Computed values

Q: What does PBE give for Sc5AlN6 (C2/m, No. 12) (+3% biaxial strain in the (001) plane, other dimensions held)?
A: The computed smallest valence-to-conduction band gap at the same k-point is 0.438 eV.

Task: estimate the HSE06@PBE result for a 2D slab of LaOBiS2.
Answer: computed smallest valence-to-conduction band gap at the same k-point 1.306 eV